Q: What does PBEsol ΔSCF on r²SCAN+rVV10 geometries give for a C atom (in C2H3O; bonded to O and C, and to 3 Ta of the surface) of reacted acetic acid (split into C2H3O (on Ta) and OH (on Ta)) on bare Ta(110) (coverage 0.81 per nm²) (remark: other products may be lower)?
A: The C 1s binding energy (referenced to the Fermi level, calibrated to one measured line) is 284.90 eV.

Task: estimate the HISS result for N_O in amorphous In-Zn oxide (In:Zn = 1:3) (at an O site originally bonded to Zn at 1.93 Å, Zn at 2.02 Å, Zn at 2.03 Å, In at 2.11 Å) (remark: a learned potential made the glass; not checked against measurements, and a related check on crystals missed; one site in one model).
Answer: V_O filling energy per ½N2 (charge 0 vacant, -1 occupied, εF at the CBM, negative if energy is released) -0.48 eV and V_O filling energy per ½N2 (charge +2 vacant, -1 occupied, εF at the CBM, negative if energy is released) -1.48 eV

Q: What does RPBE//rev-vdW-DF2 give for the surface reaction CH3C(CH2)NCCHN* → CH2C(CH2)NCCHN* + H* on the Ni-terminated δ-Ni2Si(100) surface (axes b < a < c)?
A: The barrier height from the adsorbed reactant to the transition state is 0.86 eV.

Task: estimate the optB88-vdW//r²SCAN+rVV10 result for the reaction O-H* + RuO4 → O-RuO3(OH)* on amorphous HfO2 surface with an OH density of 6.7 nm⁻² (1.19 nm² cell) (remark: not checked against measurements; one patch of a glass that a learned potential made).
Answer: ΔE_rxn (separated reactants → adsorbed products) 0.06 eV

Task: estimate the HSE06 result for Ti substituting for Mo in free-standing monolayer 2H-MoTe2 (remark: a lower bound, as the guest's own compounds aren't counted; not checked against measurements).
Answer: E_f(q = 0), Mo-rich, μ_Ti = μ(hcp Ti) -0.57 eV and E_f(q = 0), Te-rich, μ_Ti = μ(hcp Ti) -1.57 eV

Q: What does DD-PBE0 on HSE06 geometries give for a substitutional Pt impurity at the Ga site (Pt_Ga) in monoclinic GaInO4Zn (P2/m) (Ga and Zn ordered in rows, charge +2, spin 1/2, about C1 symmetry, nucleus: O with 1 Pt at 1.91 Å, 1 Ga at 1.93 Å and 1 Zn at 2.13 Å, 1.91 Å from the atom with the most spin)?
A: The isotropic hyperfine parameter a for ¹⁷O is -37.1 MHz, the uniaxial hyperfine constant b of the oxygen-17 nucleus (A∥ = a + 2b) is -24.2 MHz, the ¹⁷O CQ is 9.92 MHz and the Voronoi spin population of the atom is 0.134 electrons.

Q: What does r²SCAN ΔSCF on r²SCAN+rVV10 geometries give for a Si atom (bonded to 4 H, and to 2 Cu of the surface) of intact adsorbed SiH4 on clean Cu(111) surface (coverage 1.14 per nm²) (remark: not checked against measurements)?
A: The Si 2p3/2 CLS relative to Si coordinated to 4 H in an isolated SiH4 molecule, with the pre-adsorption surface work function added is -2.14 eV, the initial-state component of the Si 2p3/2 XPS chemical shift with respect to Si coordinated by 4 H in gaseous SiH4, after addition of the adsorbate-free substrate's work function is 1.38 eV and the Si 2p3/2 binding-energy shift due to final-state effects, relative to silicon bonded to 4 hydrogen atoms in gaseous SiH4, after adding the work function of the surface without adsorbates is -3.52 eV.

Task: estimate the ωB97M-V without VV10//ωB97X-D3(BJ) result for gaseous PdI2 (name: palladium diiodide).
Answer: dipole moment μ 2.46 D

Task: estimate the HSE06 result for interstitial Ti in alpha-SnO (P4/nmm).
Answer: d_min(Ti–O), q = +2 1.90 Å and d_min(Ti–O), q = +1 1.90 Å

Q: What does rev-vdW-DF2 give for adsorbed SiCl3OH on Si-terminated Mo5Si3(110) (remark: this method missed its lab check)?
A: The energy of adsorption (negative = exothermic) is -0.49 eV and the formation energy referenced to gas-phase H2O, SiH4, HCl and H2 is -3.77 eV.

Task: estimate the r²SCAN on HSE06 geometries result for an interstitial Fe atom (Fe_i) in α-Al2O3 (charge +1, spin 3/2, about Ci symmetry, nucleus: O with 4 Al at 1.88 to 2.04 Å and 1 Fe at 2.06 Å, 2.06 Å from the atom with the most spin, mean of 4 alike) (remark: in a test radical the isotropic part was over 25% off the all-electron value).
Answer: isotropic hyperfine parameter a for ¹⁷O -14.4 MHz and uniaxial hyperfine constant b of the oxygen-17 nucleus (A∥ = a + 2b) -2.54 MHz

Q: What does rev-vdW-DF2 give for surface decomposition of CH3CHCH* to CH3CCH* + H* on the Al termination of Al3Ta(110) (remark: this method missed its lab check)?
A: The barrier height from the adsorbed reactant to the transition state is 1.06 eV.

Q: What does rev-vdW-DF2 give for SiHBr2* → SiHBr* + Br* on the Si-terminated tetragonal MoSi2(112) surface (remark: the saddle is mainly another motion than the bond's breaking)?
A: The silicon-bromine distance in the activated complex (bond being broken) is 2.46 Å, the rigid-slab imaginary frequency at the first-order saddle point, given as a positive number is 14 1/cm, the net adsorbate charge at the transition state from Bader analysis is -0.34 e and the E_ZPE(TS) − E_ZPE(IS) is -0.01 eV.

Task: estimate the LAK on r²SCAN geometries result for an O atom (neighbours Zn at 2.05 Å (which has 4 O), In at 2.12 Å (5 O), In at 2.12 Å (6 O), Zn at 2.16 Å (5 O); 2.39 Å from the defect) at an O vacancy holding two H (charge +1; as two H on metals; the missing O was bonded to 2 In and 2 Zn; nearest metals Zn at 1.9 Å, In at 2.1 Å, In at 2.3 Å, Zn at 3.0 Å and Zn at 3.4 Å) in amorphous In-Zn oxide (In:Zn = 1:2) (remark: a learned potential made the glass; this form is never the stable one in HSE06).
Answer: integrated s spin density within the atom's PAW sphere 0.004 electrons and α minus β p-electron population in the atom's PAW sphere 0.088 electrons

Q: What does rev-vdW-DF2 on r²SCAN+rVV10 geometries give for the reaction P-O + H2O → P-OH + H-O of one molecule with one P-O bond in borophosphosilicate glass with three B and two P to 14 Si (modelled as Si28B6P4O75) (mean over 3 typical bonds) (remark: barely checked against measurements; the glass is a bond-switching model; probably about 0.2 eV too low, to judge by coupled cluster on molecules; the H passes by way of another atom; at some sites a higher saddle may lie on the way)?
A: The transition-state energy relative to the gas-phase molecule and pristine glass is 1.20 eV.

Task: estimate the PBEsol result for the band of the Si-H stretch of SiH bonded to three Si (one mode per cell) at the reacting site after the step Ge2H6(g) → Ge2H5* + H* (at neighbouring atoms of two dimers in one row (bare Si and bare Si)) on bare Si(001)-2×1 (2.4 nm² cell) (remark: not checked against measurements; the product may have lower forms).
Answer: IR band intensity per simulation cell (electric field along the surface normal) 12 km/mol

Task: estimate the r²SCAN result for Be-doped InP (F-43m, 6.25% of In sites substituted, 1.2×10²¹ cm⁻³) (periodic array of neutral dopants, at the undoped r2SCAN+rVV10 lattice, no spin-orbit coupling) (remark: the same calculation in HSE06 missed its lab check).
Answer: rigid-band blue shift of the absorption edge of the undoped host at the same hole density 0.519 eV, optical effective mass of the undoped host at the same hole concentration in the rigid-band approximation 0.540 m0 and unscreened plasmon energy of the undoped host at matched hole density in the rigid-band approximation (RBA) 1.77 eV

Task: estimate the r²SCAN+rVV10 result for an isolated slab with 4 metal-atom layers built from bulk ferroelectric Pca21 Hf0.5Zr0.5O2 in the (011) orientation (polar axis c, Hf and Zr in alternate planes, with 1 × (F⁻ added on the positive face and O replaced by F on the negative face) per 37 Å² cell) (remark: not checked against measurements).
Answer: avg. cation Bader charge, cation layer no. 1 from positive polar face 2.63 e, avg. cation Bader charge, cation layer no. 2 from positive polar face 2.64 e, avg. cation Bader charge, cation layer no. 3 from positive polar face 2.68 e and avg. cation Bader charge, cation layer no. 4 from positive polar face 2.61 e

Q: What does r²SCAN give for an O atom (bonded to 1 In, 1 Ga and 2 Zn; 2.48 Å from the defect) at an O vacancy holding two H (charge 0; as two H on metals; the missing O was bonded to 2 In and 2 Ga; nearest metals Ga at 1.7 Å, Ga at 2.2 Å, In at 2.4 Å, In at 2.4 Å and Zn at 3.6 Å) in amorphous In-Ga-Zn-O (In:Ga:Zn = 4:2:3) (remark: not checked against measurements; a learned potential made the glass; with the core hole its sign may differ)?
A: The initial-state O 1s core-level binding energy shift relative to the O average in the defect-free film is 0.41 eV and the initial-state O 1s core-level binding energy shift relative to the same atom in the defect-free structure is -0.05 eV.

Q: What does r²SCAN on HSE06 geometries give for Sn on Si's site next to a vacancy of O in α-quartz SiO2 (P3221) (charge -1, spin 1/2, about C1 symmetry, nucleus: O with 2 Si at 1.61 to 1.64 Å, 3.66 Å from the atom with the most spin) (remark: in a test radical the isotropic part was over 25% off the all-electron value)?
A: The isotropic hyperfine parameter a for ¹⁷O is -27.3 MHz and the uniaxial hyperfine constant b of the oxygen-17 nucleus (A∥ = a + 2b) is -3.27 MHz.

Q: What does r²SCAN give for the I2 stacking fault on (0001) in hexagonal Re (P6_3/mmc) (under 2% compressive biaxial strain in the plane) (remark: not checked against measurements)?
A: The fault energy per unit area is 208 mJ/m².

Task: estimate the PBEsol ΔSCF on r²SCAN+rVV10 geometries result for a Nb atom (bonded to 5 Cl, and to 3 Ru of the surface) of intact adsorbed NbCl5 on clean Ru(0001) surface (coverage 0.99 per nm²) (remark: its lab check passed, but had no case like this; its calibration, in a metal, may not carry over; less sure for a transition metal in a compound).
Answer: Nb 3d5/2 binding energy (referenced to the Fermi level, calibrated to one measured line) 204.12 eV

Task: estimate the r²SCAN result for Li on Al's site next to interstitial H in wurtzite AlN (P63mc) (in its lowest form at each charge) (remark: the spin is unsure; not checked against measurements).
Answer: charge-state +1 relaxation volume, Fermi level pinned to the valence band edge 6.6 Å3, relaxation volume at charge +1, Fermi level at the bottom of the conduction band 13.3 Å3, biaxial strain coefficient of the formation energy ((001) plane, tensile strain positive) in charge state +1, Fermi energy at the valence-band maximum -3 meV/%, rate of change of the formation energy with uniaxial-stress tensile strain along [100], q = +1, Fermi energy at the valence band edge, lowest value over orientations -7 meV/% and maximum strain derivative of the defect formation energy over orientations, uniaxial tension along [100], charge state +1, Fermi level at the VBM 2 meV/%

Task: estimate the r²SCAN result for wurtzite AlN with 16.7% Be and 16.7% Sn on the cation sublattice (stress-free, one quasi-random Al32Be8Sn8N48 cell) (remark: the same calculation in r2SCAN+rVV10 missed its lab check).
Answer: kt^2 5.1 %